First-principles data

[r2SCAN with HSE06 band edges] InAgS2 (R-3m, no. 166), N(S): acceptor level (-1/0) above Ev = 0.02 eV, acceptor level (-1/0) below Ec = 0.89 eV
[r2SCAN with HSE06 band edges] Cd2K3SbO6 (C2/m, no. 12), Si(Sb) (remark: further charges may be stable): acceptor level (-1/0) above Ev = 1.67 eV, acceptor level (-1/0) below Ec = 1.66 eV